Relaxed structures from a DFT study of these cases:
- bis(cyclopentadienyl)cobalt adsorbed on a full inhibitor layer of acetic acid (bound by AcOH → C2H3O2* + ½ H2; 7.6 per nm²) on bare Ru(0001)
- the reaction [C2H3O2]* + CoCp2 → C5H5* + [C2H3O2]Co(C5H5)* (CoCp2 = bis(cyclopentadienyl)cobalt) at a full inhibitor layer of acetic acid (bound by AcOH → C2H3O2* + ½ H2; 7.6 per nm²) on bare Ru(0001)
- the reaction CoCp2 → Co(C5H5)* + C5H5* (CoCp2 = bis(cyclopentadienyl)cobalt) at a full inhibitor layer of acetic acid (bound by AcOH → C2H3O2* + ½ H2; 7.6 per nm²) on bare Ru(0001)
- the reaction CoCp2 → C10H9Co* + H* (by C-H scission; CoCp2 = bis(cyclopentadienyl)cobalt) at a full inhibitor layer of acetic acid (bound by AcOH → C2H3O2* + ½ H2; 7.6 per nm²) on bare Ru(0001)
- bis(cyclopentadienyl)cobalt adsorbed on a full inhibitor layer of acetic acid (bound by AcOH → C2H3O2* + ½ H2; 7.6 per nm²), less one molecule per cell, on bare Ru(0001)
- the reaction CoCp2 → C10H9Co* + H* (by C-H scission; CoCp2 = bis(cyclopentadienyl)cobalt) at a full inhibitor layer of acetic acid (bound by AcOH → C2H3O2* + ½ H2; 7.6 per nm²), less one molecule per cell, on bare Ru(0001)

They can include metastable forms and reference structures, such as a clean host or a free molecule. Learned potentials proposed many of the starting structures, and made any amorphous part.

A slab (C34CoH46O24Ru100, net moment 1 μB), relaxed in r2SCAN+rVV10 with the first 50 atoms held:
205
Lattice="13.485 0 0 -6.7425 11.6784 0 0 0 30" pbc="T T F"
Ru 0 1.557 6
Ru 2.697 1.557 6
Ru 5.394 1.557 6
Ru 8.091 1.557 6
Ru 10.788 1.557 6
Ru -1.349 3.893 6
Ru 1.348 3.893 6
Ru 4.045 3.893 6
Ru 6.742 3.893 6
Ru 9.439 3.893 6
Ru -2.697 6.229 6
Ru 0 6.229 6
Ru 2.697 6.229 6
Ru 5.394 6.229 6
Ru 8.091 6.229 6
Ru -4.046 8.564 6
Ru -1.349 8.564 6
Ru 1.348 8.564 6
Ru 4.045 8.564 6
Ru 6.742 8.564 6
Ru -5.394 10.9 6
Ru -2.697 10.9 6
Ru 0 10.9 6
Ru 2.697 10.9 6
Ru 5.394 10.9 6
Ru 1.348 0.779 8.126
Ru 4.045 0.779 8.126
Ru 6.742 0.779 8.126
Ru 9.439 0.779 8.126
Ru 12.136 0.779 8.126
Ru 0 3.114 8.126
Ru 2.697 3.114 8.126
Ru 5.394 3.114 8.126
Ru 8.091 3.114 8.126
Ru 10.788 3.114 8.126
Ru -1.349 5.45 8.126
Ru 1.348 5.45 8.126
Ru 4.045 5.45 8.126
Ru 6.742 5.45 8.126
Ru 9.439 5.45 8.126
Ru -2.697 7.786 8.126
Ru 0 7.786 8.126
Ru 2.697 7.786 8.126
Ru 5.394 7.786 8.126
Ru 8.091 7.786 8.126
Ru -4.046 10.121 8.126
Ru -1.349 10.121 8.126
Ru 1.348 10.121 8.126
Ru 4.045 10.121 8.126
Ru 6.742 10.121 8.126
Ru 0.003 1.561 10.249
Ru 4.05 3.888 10.249
Ru -2.704 6.229 10.25
Ru 2.688 6.224 10.243
Ru 5.388 6.223 10.247
Ru 4.044 8.569 10.242
Ru 6.747 8.567 10.25
Ru 2.701 1.552 10.255
Ru 5.4 1.555 10.259
Ru 8.09 1.557 10.256
Ru 10.793 1.561 10.261
Ru -1.348 3.892 10.256
Ru 1.351 3.896 10.254
Ru 6.747 3.894 10.262
Ru 9.442 3.887 10.267
Ru -0.003 6.23 10.251
Ru 8.091 6.221 10.253
Ru -4.044 8.559 10.253
Ru -1.35 8.567 10.256
Ru 1.35 8.566 10.25
Ru -5.403 10.895 10.26
Ru -2.696 10.898 10.26
Ru -0.005 10.898 10.26
Ru 2.696 10.904 10.256
Ru 5.4 10.908 10.252
Ru 5.393 7.782 12.234
Ru 1.353 0.75 12.286
Ru 4.074 0.792 12.297
Ru 6.775 0.751 12.3
Ru 9.483 0.795 12.302
Ru 12.142 0.779 12.294
Ru 0.038 3.114 12.294
Ru 2.68 3.119 12.289
Ru 5.395 3.09 12.296
Ru 8.098 3.123 12.303
Ru 10.823 3.14 12.31
Ru -1.37 5.446 12.281
Ru 4.039 5.445 12.272
Ru 9.401 5.441 12.306
Ru 1.335 5.481 12.295
Ru 6.685 5.472 12.306
Ru -2.693 7.795 12.294
Ru 0.023 7.774 12.286
Ru 2.733 7.801 12.278
Ru 8.083 7.785 12.278
Ru -4.064 10.144 12.3
Ru -1.368 10.094 12.307
Ru 1.338 10.134 12.294
Ru 4.045 10.104 12.278
Ru 6.726 10.075 12.306
O 1.398 0.578 14.343
O 12.007 0.753 14.345
O -1.447 5.336 14.333
O 4.109 5.453 14.322
O 0.182 7.646 14.34
O 7.96 7.845 14.325
O -2.629 7.95 14.342
O 4.025 9.917 14.348
O 6.952 0.564 14.358
O 9.762 0.845 14.366
O 4.225 0.939 14.366
O 5.339 2.887 14.362
O 0.265 3.101 14.357
O 2.506 3.142 14.356
O 8.132 3.309 14.358
O 11.015 3.343 14.399
O 9.146 5.317 14.367
O 6.342 5.605 14.42
O 1.299 5.703 14.368
O 3.011 7.924 14.356
O 6.659 9.676 14.397
O -1.482 9.884 14.369
O 1.282 10.275 14.367
O -4.166 10.355 14.388
C 10.893 0.814 14.928
C 4.841 1.881 14.934
C 1.386 3.107 14.931
C -1.926 4.344 14.941
C 8.564 4.347 14.929
C 5.2 5.48 14.945
C 0.796 6.714 14.925
C 7.291 8.719 14.932
C -2.071 8.916 14.929
C 3.572 8.898 14.927
C -4.745 11.328 14.944
C 0.774 11.276 14.938
C 10.907 0.835 16.429
C 5.002 1.798 16.426
C 1.383 3.11 16.433
C -1.846 4.412 16.438
C 8.39 4.402 16.421
C 5.094 5.343 16.44
C 0.922 6.84 16.418
C 7.225 8.555 16.425
C 3.751 8.813 16.419
C -2.09 8.9 16.428
C 0.818 11.319 16.438
C -4.75 11.404 16.444
H 6.557 7.721 16.64
H 2.677 0.516 16.747
H 6 2.142 16.695
H 7.384 4.074 16.668
H 5.267 4.297 16.685
H -0.804 4.533 16.722
H 3.922 7.781 16.716
H 1.029 7.892 16.676
H 4.581 9.442 16.73
H 7.75 0.66 16.771
H 4.861 0.774 16.763
H 11.888 1.135 16.792
H 10.133 1.509 16.795
H 0.509 2.584 16.811
H 2.292 2.658 16.818
H 1.352 4.147 16.77
H -2.391 5.296 16.773
H 8.57 5.409 16.791
H 4.088 5.604 16.765
H 1.781 6.277 16.776
H -2.812 8.175 16.797
H 8.212 8.289 16.802
H -1.097 8.625 16.787
H -2.321 9.895 16.807
H 1.587 10.653 16.818
H -0.15 10.996 16.823
H 3.939 11.512 16.797
H -5.75 11.676 16.783
H 4.27 2.441 16.916
H 11.241 3.517 16.907
H 9.089 3.706 16.888
H 0.012 6.467 16.892
H 2.842 9.153 16.916
H 6.85 9.449 16.915
H -4.433 10.468 16.894
H 5.843 5.935 16.962
H 10.11 5.232 19.069
H 8.01 6.917 19.112
C -3.321 6.295 19.245
C 9.04 7.197 19.278
C -2.16 7.04 19.52
C -3.965 8.505 19.523
H -1.156 6.654 19.607
H -4.562 9.398 19.619
C -2.566 8.394 19.766
H -1.906 9.207 20.03
Co -3.523 7.183 21.125
H 8.292 5.2 22.195
C 8.975 5.989 22.474
H -2.545 4.926 22.6
C -3.114 5.835 22.713
C 8.609 7.351 22.737
H 7.618 7.768 22.654
C -2.595 7.123 22.975
C -3.692 8.057 23.016
H -1.557 7.37 23.142
H -3.608 9.117 23.205

A slab (C34CoH46O24Ru100, net moment 1 μB), relaxed in r2SCAN+rVV10 with the first 50 atoms held:
205
Lattice="13.485 0 0 -6.7425 11.6784 0 0 0 30" pbc="T T F"
Ru 0 1.557 6
Ru 2.697 1.557 6
Ru 5.394 1.557 6
Ru 8.091 1.557 6
Ru 10.788 1.557 6
Ru -1.349 3.893 6
Ru 1.348 3.893 6
Ru 4.045 3.893 6
Ru 6.742 3.893 6
Ru 9.439 3.893 6
Ru -2.697 6.229 6
Ru 0 6.229 6
Ru 2.697 6.229 6
Ru 5.394 6.229 6
Ru 8.091 6.229 6
Ru -4.046 8.564 6
Ru -1.349 8.564 6
Ru 1.348 8.564 6
Ru 4.045 8.564 6
Ru 6.742 8.564 6
Ru -5.394 10.9 6
Ru -2.697 10.9 6
Ru 0 10.9 6
Ru 2.697 10.9 6
Ru 5.394 10.9 6
Ru 1.348 0.779 8.126
Ru 4.045 0.779 8.126
Ru 6.742 0.779 8.126
Ru 9.439 0.779 8.126
Ru 12.136 0.779 8.126
Ru 0 3.114 8.126
Ru 2.697 3.114 8.126
Ru 5.394 3.114 8.126
Ru 8.091 3.114 8.126
Ru 10.788 3.114 8.126
Ru -1.349 5.45 8.126
Ru 1.348 5.45 8.126
Ru 4.045 5.45 8.126
Ru 6.742 5.45 8.126
Ru 9.439 5.45 8.126
Ru -2.697 7.786 8.126
Ru 0 7.786 8.126
Ru 2.697 7.786 8.126
Ru 5.394 7.786 8.126
Ru 8.091 7.786 8.126
Ru -4.046 10.121 8.126
Ru -1.349 10.121 8.126
Ru 1.348 10.121 8.126
Ru 4.045 10.121 8.126
Ru 6.742 10.121 8.126
Ru 0.002 1.566 10.244
Ru 2.692 6.225 10.247
Ru -4.04 8.556 10.246
Ru 1.352 8.565 10.25
Ru -5.394 10.901 10.247
Ru 5.392 10.905 10.241
Ru 2.7 1.556 10.254
Ru 5.397 1.554 10.257
Ru 8.088 1.554 10.254
Ru 10.791 1.561 10.258
Ru -1.348 3.893 10.257
Ru 1.351 3.897 10.253
Ru 4.052 3.892 10.251
Ru 6.745 3.889 10.259
Ru 9.44 3.887 10.265
Ru -2.706 6.226 10.251
Ru -0.003 6.229 10.251
Ru 5.389 6.234 10.26
Ru 8.089 6.223 10.259
Ru -1.348 8.564 10.254
Ru 4.051 8.563 10.253
Ru 6.745 8.559 10.251
Ru -2.699 10.895 10.256
Ru -0.007 10.897 10.256
Ru 2.698 10.902 10.256
Ru 6.729 10.127 12.243
Ru 6.77 0.748 12.296
Ru 1.347 0.751 12.28
Ru 4.059 0.779 12.29
Ru 9.484 0.792 12.302
Ru 12.14 0.777 12.282
Ru 0.036 3.114 12.292
Ru 2.681 3.124 12.289
Ru 5.389 3.074 12.298
Ru 8.098 3.111 12.294
Ru 10.82 3.139 12.305
Ru -1.371 5.445 12.283
Ru 4.042 5.449 12.28
Ru 6.686 5.44 12.309
Ru 9.396 5.434 12.314
Ru 1.337 5.482 12.294
Ru -2.692 7.791 12.29
Ru 0.025 7.774 12.285
Ru 2.733 7.807 12.285
Ru 5.442 7.809 12.298
Ru 8.093 7.784 12.28
Ru -4.086 10.131 12.288
Ru -1.375 10.094 12.302
Ru 1.33 10.136 12.29
Ru 4.048 10.108 12.286
O 1.33 0.54 14.349
O 12.011 0.735 14.338
O 8.156 3.241 14.335
O -1.455 5.331 14.339
O 4.13 5.459 14.325
O 0.162 7.642 14.338
O 8.006 7.833 14.339
O -2.632 7.943 14.335
O 2.929 7.981 14.348
O 6.936 0.573 14.356
O 4.173 0.889 14.358
O 9.767 0.851 14.37
O 5.307 2.824 14.365
O 0.261 3.097 14.356
O 2.501 3.13 14.359
O 11.024 3.33 14.393
O 9.131 5.268 14.393
O 6.367 5.383 14.409
O 1.295 5.707 14.363
O 5.776 8.017 14.389
O -1.527 9.901 14.369
O 3.996 9.949 14.36
O -4.312 10.27 14.376
O 1.256 10.281 14.361
C 10.898 0.816 14.927
C 4.8 1.82 14.931
C 1.38 3.096 14.933
C -1.927 4.332 14.941
C 8.566 4.274 14.931
C 5.222 5.38 14.942
C 0.782 6.713 14.92
C 6.915 7.975 14.941
C -2.118 8.933 14.921
C 3.502 8.94 14.93
C -4.853 11.257 14.941
C 0.766 11.29 14.935
C 10.938 0.857 16.427
C 4.956 1.714 16.423
C 1.376 3.082 16.434
C 8.383 4.267 16.422
C -1.849 4.386 16.44
C 5.107 5.266 16.437
C 0.892 6.822 16.414
C 6.98 8.176 16.428
C -2.222 8.934 16.418
C 3.606 8.858 16.426
C -4.857 11.303 16.444
C 0.865 11.338 16.432
H 7.397 3.868 16.646
H 6.909 9.248 16.626
H 4.937 0.668 16.72
H 5.895 2.173 16.726
H 4.908 4.222 16.671
H -0.807 4.495 16.728
H 3.749 7.823 16.723
H 0.897 7.872 16.699
H -3.198 8.544 16.698
H 1.843 10.981 16.743
H 2.634 0.35 16.763
H 7.459 0.673 16.794
H 11.874 1.303 16.757
H 10.083 1.409 16.815
H 0.471 2.607 16.808
H 2.251 2.562 16.811
H 1.418 4.114 16.788
H -2.391 5.268 16.783
H 8.495 5.266 16.84
H 4.252 5.846 16.781
H 1.797 6.33 16.766
H 7.928 7.809 16.816
H -1.458 8.27 16.829
H 4.433 9.465 16.784
H -2.084 9.937 16.82
H 4.148 11.514 16.807
H -5.83 11.641 16.8
H 4.141 2.238 16.924
H 11.229 3.492 16.9
H 9.119 3.601 16.871
H 6.015 5.572 16.946
H 0.023 6.342 16.866
H 6.148 7.696 16.933
H 2.679 9.208 16.879
H -4.606 10.333 16.861
H 0.105 10.678 16.859
H -3.49 6.747 17.958
H -0.299 7.461 18.821
H -4.313 9.132 18.906
C -3.833 6.937 18.962
C -4.263 8.215 19.474
H -1.202 9.874 19.608
C -0.612 7.718 19.82
H 9.899 4.973 19.973
C 9.601 6.01 20.017
C -1.104 9.004 20.242
Co -2.592 7.601 20.512
C -4.64 8.053 20.83
H -0.415 5.803 20.931
C -0.669 6.852 20.925
C 9.164 6.715 21.191
H -4.992 8.828 21.492
C -1.39 8.946 21.63
C -1.206 7.595 22.033
H 9.052 6.283 22.175
H -1.785 9.746 22.236
H -1.397 7.198 23.019

A slab (C32CoH43O22Ru100, net moment 0.9 μB), relaxed in r2SCAN+rVV10 with the first 50 atoms held:
198
Lattice="13.485 0 0 -6.7425 11.6784 0 0 0 30" pbc="T T F"
Ru 0 1.557 6
Ru 2.697 1.557 6
Ru 5.394 1.557 6
Ru 8.091 1.557 6
Ru 10.788 1.557 6
Ru -1.349 3.893 6
Ru 1.348 3.893 6
Ru 4.045 3.893 6
Ru 6.742 3.893 6
Ru 9.439 3.893 6
Ru -2.697 6.229 6
Ru 0 6.229 6
Ru 2.697 6.229 6
Ru 5.394 6.229 6
Ru 8.091 6.229 6
Ru -4.046 8.564 6
Ru -1.349 8.564 6
Ru 1.348 8.564 6
Ru 4.045 8.564 6
Ru 6.742 8.564 6
Ru -5.394 10.9 6
Ru -2.697 10.9 6
Ru 0 10.9 6
Ru 2.697 10.9 6
Ru 5.394 10.9 6
Ru 1.348 0.779 8.126
Ru 4.045 0.779 8.126
Ru 6.742 0.779 8.126
Ru 9.439 0.779 8.126
Ru 12.136 0.779 8.126
Ru 0 3.114 8.126
Ru 2.697 3.114 8.126
Ru 5.394 3.114 8.126
Ru 8.091 3.114 8.126
Ru 10.788 3.114 8.126
Ru -1.349 5.45 8.126
Ru 1.348 5.45 8.126
Ru 4.045 5.45 8.126
Ru 6.742 5.45 8.126
Ru 9.439 5.45 8.126
Ru -2.697 7.786 8.126
Ru 0 7.786 8.126
Ru 2.697 7.786 8.126
Ru 5.394 7.786 8.126
Ru 8.091 7.786 8.126
Ru -4.046 10.121 8.126
Ru -1.349 10.121 8.126
Ru 1.348 10.121 8.126
Ru 4.045 10.121 8.126
Ru 6.742 10.121 8.126
Ru 0.003 1.563 10.246
Ru 2.689 6.225 10.248
Ru 5.389 6.227 10.249
Ru 4.049 8.565 10.242
Ru 6.747 8.562 10.246
Ru -5.395 10.897 10.245
Ru 5.397 10.907 10.241
Ru 2.702 1.554 10.255
Ru 5.399 1.554 10.259
Ru 8.09 1.554 10.255
Ru 10.79 1.561 10.26
Ru -1.349 3.893 10.258
Ru 1.352 3.897 10.255
Ru 4.052 3.89 10.252
Ru 6.746 3.896 10.26
Ru 9.44 3.892 10.267
Ru -2.706 6.228 10.255
Ru -0.004 6.23 10.254
Ru 8.088 6.228 10.26
Ru -4.046 8.556 10.25
Ru -1.352 8.565 10.259
Ru 1.351 8.567 10.253
Ru -2.7 10.894 10.258
Ru -0.004 10.896 10.261
Ru 2.698 10.902 10.258
Ru 5.43 7.801 12.247
Ru 1.35 0.741 12.283
Ru 6.774 0.748 12.3
Ru 4.065 0.782 12.297
Ru 9.485 0.79 12.305
Ru 12.142 0.776 12.286
Ru 0.035 3.111 12.292
Ru 2.679 3.12 12.291
Ru 5.393 3.083 12.301
Ru 8.096 3.121 12.292
Ru 10.818 3.141 12.31
Ru -1.372 5.446 12.286
Ru 1.337 5.481 12.298
Ru 4.045 5.45 12.279
Ru 6.687 5.49 12.321
Ru 9.391 5.453 12.321
Ru -2.708 7.791 12.303
Ru 0.025 7.774 12.289
Ru 2.74 7.806 12.287
Ru 8.065 7.796 12.275
Ru -4.096 10.116 12.299
Ru -1.376 10.095 12.306
Ru 1.344 10.133 12.3
Ru 4.077 10.093 12.287
Ru 6.731 10.088 12.254
O 1.338 0.505 14.343
O 12.017 0.738 14.345
O 8.133 3.281 14.328
O -1.456 5.332 14.342
O 4.128 5.46 14.329
O 0.184 7.641 14.346
O 6.94 0.557 14.356
O 9.772 0.819 14.374
O 4.183 0.912 14.367
O 5.311 2.857 14.369
O 0.25 3.08 14.354
O 2.49 3.12 14.358
O 11.006 3.338 14.404
O 9.108 5.31 14.417
O 6.362 5.616 14.436
O 1.302 5.699 14.37
O -2.64 7.943 14.367
O 3.009 7.948 14.372
O 4.194 9.849 14.369
O -1.512 9.89 14.365
O -4.36 10.202 14.382
O 1.299 10.281 14.38
C 10.903 0.787 14.932
C 4.784 1.863 14.939
C 1.37 3.066 14.932
C -1.927 4.334 14.947
C 8.549 4.302 14.938
C 0.8 6.709 14.929
C -2.041 8.896 14.937
C 3.645 8.87 14.946
C -4.899 11.197 14.943
C 0.768 11.277 14.943
C 5.216 5.488 14.957
C 10.922 0.787 16.434
C 4.886 1.809 16.438
C 1.372 3.001 16.432
C 8.373 4.244 16.428
C -1.825 4.386 16.445
C 5.12 5.352 16.45
C 0.932 6.834 16.421
C 3.807 8.787 16.44
C -1.943 8.862 16.434
C -4.966 11.206 16.439
C 0.799 11.347 16.442
H 7.428 3.746 16.633
H 7.942 0.637 16.743
H 5.907 2.044 16.734
H 5.408 4.333 16.703
H -0.793 4.597 16.714
H 1.114 7.877 16.672
H 6.549 7.948 16.686
H -0.924 9.107 16.728
H 4.69 9.344 16.746
H 2.569 0.176 16.817
H 4.616 0.821 16.804
H 11.919 1.024 16.801
H 10.191 1.501 16.812
H 2.16 2.335 16.771
H 0.411 2.651 16.8
H 1.575 3.999 16.826
H -2.445 5.208 16.809
H 4.091 5.507 16.771
H 1.745 6.211 16.786
H 3.873 7.75 16.761
H -2.215 7.879 16.811
H -4.828 10.207 16.835
H -0.219 11.267 16.82
H 3.892 11.475 16.789
H -5.923 11.616 16.764
H 4.219 2.554 16.875
H 11.349 3.452 16.905
H 9.167 3.63 16.855
H 8.391 5.229 16.884
H -0.004 6.535 16.896
H 2.933 9.231 16.919
H -2.617 9.61 16.855
H 1.403 10.546 16.862
H 5.8 6.027 16.965
H 9.077 7.19 16.978
C 7.199 8.237 17.497
C 8.534 7.83 17.658
C 6.87 9.079 18.608
H 6.855 4.559 18.671
C -4.426 8.469 18.838
H 5.906 9.529 18.797
H -3.425 8.348 19.224
Co 7.459 7.276 19.375
C 8.05 9.292 19.385
C 6.91 5.236 19.505
H 4.879 6.144 19.568
C 5.878 6.077 19.973
H 9.053 5.094 20.124
C 8.077 5.534 20.27
H -5.363 9.883 20.285
C 6.383 6.831 21.092
C 7.727 6.463 21.301
H 5.83 7.567 21.656
H 8.398 6.88 22.036

A slab (C32CoH43O22Ru100, net moment 0.9 μB), relaxed in r2SCAN+rVV10 with the first 50 atoms held:
198
Lattice="13.485 0 0 -6.7425 11.6784 0 0 0 30" pbc="T T F"
Ru 0 1.557 6
Ru 2.697 1.557 6
Ru 5.394 1.557 6
Ru 8.091 1.557 6
Ru 10.788 1.557 6
Ru -1.349 3.893 6
Ru 1.348 3.893 6
Ru 4.045 3.893 6
Ru 6.742 3.893 6
Ru 9.439 3.893 6
Ru -2.697 6.229 6
Ru 0 6.229 6
Ru 2.697 6.229 6
Ru 5.394 6.229 6
Ru 8.091 6.229 6
Ru -4.046 8.564 6
Ru -1.349 8.564 6
Ru 1.348 8.564 6
Ru 4.045 8.564 6
Ru 6.742 8.564 6
Ru -5.394 10.9 6
Ru -2.697 10.9 6
Ru 0 10.9 6
Ru 2.697 10.9 6
Ru 5.394 10.9 6
Ru 1.348 0.779 8.126
Ru 4.045 0.779 8.126
Ru 6.742 0.779 8.126
Ru 9.439 0.779 8.126
Ru 12.136 0.779 8.126
Ru 0 3.114 8.126
Ru 2.697 3.114 8.126
Ru 5.394 3.114 8.126
Ru 8.091 3.114 8.126
Ru 10.788 3.114 8.126
Ru -1.349 5.45 8.126
Ru 1.348 5.45 8.126
Ru 4.045 5.45 8.126
Ru 6.742 5.45 8.126
Ru 9.439 5.45 8.126
Ru -2.697 7.786 8.126
Ru 0 7.786 8.126
Ru 2.697 7.786 8.126
Ru 5.394 7.786 8.126
Ru 8.091 7.786 8.126
Ru -4.046 10.121 8.126
Ru -1.349 10.121 8.126
Ru 1.348 10.121 8.126
Ru 4.045 10.121 8.126
Ru 6.742 10.121 8.126
Ru 2.688 6.224 10.247
Ru 5.388 6.225 10.25
Ru -4.05 8.557 10.243
Ru 4.05 8.569 10.245
Ru 6.742 8.561 10.243
Ru -2.694 10.901 10.245
Ru 0.008 1.559 10.257
Ru 2.703 1.556 10.255
Ru 5.398 1.552 10.26
Ru 8.088 1.556 10.258
Ru 10.791 1.563 10.262
Ru -1.349 3.89 10.259
Ru 1.35 3.898 10.257
Ru 4.052 3.891 10.252
Ru 6.748 3.895 10.259
Ru 9.44 3.89 10.27
Ru -2.703 6.228 10.252
Ru -0.003 6.231 10.255
Ru 8.091 6.225 10.254
Ru -1.35 8.565 10.256
Ru 1.349 8.567 10.253
Ru -5.399 10.899 10.251
Ru -0.002 10.898 10.262
Ru 2.7 10.903 10.259
Ru 5.402 10.902 10.254
Ru 5.416 7.79 12.244
Ru -4.056 10.107 12.241
Ru 1.36 0.73 12.295
Ru 6.77 0.749 12.305
Ru 4.058 0.78 12.304
Ru 9.479 0.793 12.302
Ru 12.133 0.783 12.293
Ru 0.035 3.108 12.299
Ru 2.677 3.122 12.289
Ru 5.393 3.085 12.297
Ru 8.093 3.126 12.303
Ru 10.817 3.142 12.313
Ru -1.373 5.445 12.282
Ru 1.333 5.486 12.304
Ru 4.043 5.45 12.281
Ru 6.69 5.487 12.307
Ru 9.392 5.456 12.313
Ru -2.718 7.796 12.294
Ru 0.017 7.78 12.289
Ru 2.736 7.805 12.283
Ru 8.083 7.792 12.264
Ru -1.384 10.099 12.304
Ru 1.342 10.134 12.297
Ru 4.066 10.098 12.288
Ru 6.768 10.1 12.299
O 2.492 3.128 14.35
O 8.126 3.321 14.349
O -1.462 5.344 14.335
O 4.14 5.47 14.337
O 0.133 7.65 14.344
O 1.375 0.411 14.369
O 6.923 0.552 14.364
O 9.742 0.835 14.368
O 11.986 0.765 14.359
O 4.177 0.934 14.373
O 5.305 2.881 14.358
O 0.255 3.055 14.371
O 11.004 3.352 14.409
O 9.117 5.342 14.39
O 1.274 5.718 14.379
O 6.371 5.691 14.407
O 2.989 7.941 14.362
O -2.771 7.999 14.368
O -1.611 9.925 14.379
O 4.132 9.868 14.362
O 7.047 10.113 14.386
O 1.265 10.267 14.372
C 10.867 0.823 14.937
C 4.755 1.902 14.936
C 1.381 3.046 14.936
C -1.928 4.349 14.948
C 8.553 4.35 14.938
C 5.231 5.574 14.948
C 0.745 6.717 14.933
C 3.611 8.874 14.935
C -2.196 8.962 14.948
C 0.723 11.252 14.944
C -5.873 11.092 14.952
C 10.867 0.862 16.437
C 4.81 1.91 16.438
C 1.421 2.921 16.432
C -1.81 4.409 16.444
C 8.401 4.351 16.432
C 5.163 5.591 16.45
C 0.826 6.835 16.429
C 3.807 8.778 16.423
C -2.228 8.981 16.449
C 0.698 11.266 16.445
C -5.759 11.057 16.45
H 4.868 8.912 16.646
H 5.851 2.005 16.748
H 2.079 2.095 16.695
H 7.444 3.903 16.687
H -0.767 4.587 16.697
H 1.122 7.853 16.682
H -4.726 11.266 16.737
H 7.885 0.517 16.803
H 4.38 0.998 16.848
H 11.826 1.218 16.809
H 10.059 1.501 16.791
H 0.427 2.744 16.835
H 4.261 2.776 16.808
H 5.587 4.664 16.833
H -2.395 5.255 16.809
H 8.484 5.357 16.839
H 4.127 5.668 16.772
H 1.536 6.12 16.84
H 5.751 6.419 16.845
H 3.463 7.82 16.797
H -2.852 8.177 16.834
H -1.208 8.87 16.821
H -2.6 9.949 16.79
H 7.408 10.097 16.848
H -0.34 11.236 16.775
H 3.951 11.532 16.815
H 0.36 0.171 16.869
H 11.337 3.491 16.915
H 9.18 3.723 16.866
H 1.838 3.836 16.857
H -0.162 6.66 16.856
H 3.257 9.578 16.921
H 1.232 10.411 16.853
H 7.711 7.807 17.256
C 7.964 7.702 18.301
H 5.449 10.431 18.293
H -4.191 9.446 18.69
H 6.746 5.945 18.958
C -4.693 8.564 19.058
C 7.448 6.727 19.206
H 4.207 8.232 19.234
C 5.509 10.04 19.295
C 4.873 8.876 19.788
Co 6.919 8.583 19.931
C 6.357 10.522 20.332
H -6.462 11.369 20.258
C -4.603 8.052 20.403
C 8.075 6.903 20.485
H -4.036 8.496 21.207
C 5.238 8.709 21.173
H 7.891 6.309 21.366
C 6.133 9.738 21.514
H 4.902 7.911 21.818
H 6.626 9.871 22.464
